{"compound": "Mg3Al2P4", "space_group": "P-42m", "method": "HSE06", "computed minimum direct band gap [eV]": 1.62}
{"compound": "Sn2GeO6", "space_group": "P42/mnm", "method": "G0W0@r²SCAN, before the exciton", "computed Eg (G0W0, no excitonic correction) [eV]": 3.43}
{"compound": "HgWO4 (mercuric tungstate)", "space_group": "Pca21, no. 29", "method": "r²SCAN+rVV10", "E_form [eV/atom]": -1.7, "lab value": "HgWO4 (C2/c): formation enthalpy = -937 kJ/mol, or -1.62 eV/atom (298 K)"}
{"compound": "BeAs2O6", "space_group": "C2, no. 5", "method": "HSE06", "computed VBM–CBM gap [eV]": 5.2}
{"compound": "diopside (calcium magnesium disilicate)", "method": "HSE06", "computed VBM–CBM gap [eV]": 7.0}
{"compound": "Ta3ReSb12O32", "space_group": "P1", "method": "r²SCAN", "atomic volume [A^3/atom]": 13}
{"compound": "Au (gold)", "space_group": "Fm-3m, no. 225", "system": "(111) face", "method": "BEEF-vdW, on RPBE's structures", "BEEF-vdW adsorption energy of COOH [eV]": 0.09, "BEEF-vdW adsorption energy difference (COOH minus HCOO) [eV]": 0.20, "BEEF-vdW adsorption energy of HCOO [eV]": -0.11}
{"compound": "zirconium tin carbide MAX phase", "system": "(0001) face", "method": "r²SCAN", "r2SCAN molecular adsorption energy of H2O [eV]": -0.83}
{"compound": "CsW2ReTe3", "space_group": "P21/m, no. 11", "method": "r²SCAN+rVV10", "magnetic moment per atom [μB/atom]": 0.0}
{"compound": "InAl3S6", "space_group": "R3m", "method": "HSE06+D3", "magnetic moment per atom [μB/atom]": 0.0}
{"compound": "GeV2O4(OH)2", "space_group": "Pnma", "method": "r²SCAN", "theoretical density [g/cc]": 4.53, "decomposition energy ΔEd (compound minus competing phases) [meV/atom]": 12, "E_coh [eV/atom]": 5.17}
{"compound": "KLiCdTe2", "space_group": "Cmc21, no. 36", "method": "HSE06", "computed VBM–CBM gap [eV]": 2.2}